DFT results

InGaZnO4 with an amorphous structure, Ga atom (bonded to 4 O; 2.98 Å from the defect) at an O vacancy (charge +2; the missing O was bonded to 3 In and 1 Zn; nearest metals In at 2.1 Å, Zn at 2.2 Å, In at 2.4 Å, In at 2.9 Å and Ga at 3.0 Å) | HSE06 on r2SCAN geometries (remark: such values missed their lab check; a learned potential made the glass) | C_Q (e²qQ/h) of ⁷¹Ga -15.1 MHz
amorphous In-Ga-Zn oxide (In:Ga:Zn = 1:3:2), Ga atom (bonded to 4 O at 1.85 to 1.90 Å), defect-free, quenched sample 4 | r2SCAN (remark: such values missed their lab check; a learned potential made the glass) | C_Q (e²qQ/h) of ⁷¹Ga -9.1 MHz | asymmetry parameter of the nuclear quadrupole interaction 0.50
amorphous InGaO_x (In/Ga = 1/5), Ga atom (bonded to 5 O; to 4 O without the defect; 3.24 Å from the defect) at an O vacancy (charge +2; the missing O was bonded to 3 Ga; nearest metals Ga at 2.0 Å, Ga at 2.2 Å, Ga at 2.3 Å, Ga at 3.2 Å and Ga at 3.9 Å) | HSE06 on r2SCAN geometries (remark: such values missed their lab check; a learned potential made the glass; the sign means little, as η is near 1) | C_Q (e²qQ/h) of ⁷¹Ga -19.3 MHz
amorphous InGaZnO_x (In/Ga/Zn molar ratio 1/2/1), Ga atom (bonded to 5 O; 3.61 Å from the defect) at an O vacancy holding one H (charge +1; as H on metal; the missing O was bonded to 1 Ga and 3 Zn; nearest metals Zn at 1.7 Å, Zn at 1.9 Å, Zn at 2.1 Å, Ga at 2.7 Å and In at 3.5 Å) | LAK on r2SCAN geometries (remark: such values missed their lab check; a learned potential made the glass) | C_Q (e²qQ/h) of ⁷¹Ga 10.1 MHz
amorphous GaZnO_x (Ga/Zn = 1/2), Ga atom (bonded to 4 O; 3.95 Å from the defect) at interstitial H (charge +1; as a hydroxyl; nearest metals Ga at 2.4 Å, Zn at 2.5 Å, Zn at 2.5 Å, Zn at 2.6 Å and Zn at 2.8 Å) | HSE06 on r2SCAN geometries (remark: such values missed their lab check; a learned potential made the glass; includes a lasting rearrangement of the glass) | C_Q (e²qQ/h) of ⁷¹Ga 26.2 MHz
Ga2O3 with an amorphous structure, Ga atom (bonded to 4 O; 3.80 Å from the defect) at an O vacancy (charge 0; the missing O was bonded to 2 Ga; nearest metals Ga at 1.3 Å, Ga at 1.6 Å, Ga at 3.0 Å, Ga at 3.5 Å and Ga at 3.7 Å) | LAK on r2SCAN geometries (remark: such values missed their lab check; a learned potential made the glass; includes a lasting rearrangement of the glass; the sign means little, as η is near 1) | C_Q (e²qQ/h) of ⁷¹Ga -20.2 MHz
amorphous InGaZnO_x (In/Ga/Zn molar ratio 3/1/2), Ga atom (bonded to 4 O at 1.80 to 1.87 Å), defect-free, melt-quenched sample 3 | r2SCAN (remark: such values missed their lab check; a learned potential made the glass) | C_Q (e²qQ/h) of ⁷¹Ga 9.6 MHz | asymmetry parameter of the nuclear quadrupole interaction 0.82
amorphous In-Ga-Zn oxide (In:Ga:Zn = 2:2:1), Ga atom (neighbours O at 1.80, 1.90, 1.90, 1.97 and 2.00 Å; nearest metal Ga at 2.87 Å; 2.33 Å from the defect) at interstitial H (charge +1; as a hydroxyl; nearest metals Ga at 2.3 Å, Ga at 2.5 Å, Ga at 2.5 Å, In at 2.6 Å and Zn at 3.0 Å) | LAK on r2SCAN geometries (remark: such values missed their lab check; a learned potential made the glass) | C_Q (e²qQ/h) of ⁷¹Ga 18.0 MHz | asymmetry parameter of the nuclear quadrupole interaction 0.67
amorphous GaZnO_x (Ga/Zn = 5/1), Ga atom (bonded to 5 O at 1.86 to 2.08 Å), defect-free, melt-quenched sample 2 | LAK on r2SCAN geometries (remark: such values missed their lab check; a learned potential made the glass) | C_Q (e²qQ/h) of ⁷¹Ga -17.3 MHz
amorphous InGaZnO_x (In/Ga/Zn molar ratio 2/1/1), Ga atom (bonded to 4 O; 2.35 Å from the defect) at interstitial H (charge +1; as a hydroxyl; nearest metals Zn at 2.2 Å, Ga at 2.4 Å, Zn at 2.4 Å, In at 2.6 Å and In at 2.8 Å) | LAK on r2SCAN geometries (remark: such values missed their lab check; a learned potential made the glass) | C_Q (e²qQ/h) of ⁷¹Ga 16.7 MHz
amorphous In-Ga oxide (In:Ga = 1:2), Ga atom (bonded to 4 O; 3.92 Å from the defect) at interstitial H (charge -1; as H on metal; nearest metals In at 1.8 Å, In at 2.0 Å, Ga at 2.8 Å, In at 3.0 Å and In at 3.6 Å) | r2SCAN (remark: such values missed their lab check; a learned potential made the glass; usually not the lowest form at this charge; includes a lasting rearrangement of the glass) | C_Q (e²qQ/h) of ⁷¹Ga -9.6 MHz | asymmetry parameter of the nuclear quadrupole interaction 0.63
amorphous InGaZnO_x (In/Ga/Zn molar ratio 1/4/1), Ga atom (bonded to 4 O at 1.81 to 1.86 Å), defect-free, melt-quenched sample 1 | LAK on r2SCAN geometries (remark: such values missed their lab check; a learned potential made the glass) | C_Q (e²qQ/h) of ⁷¹Ga 18.3 MHz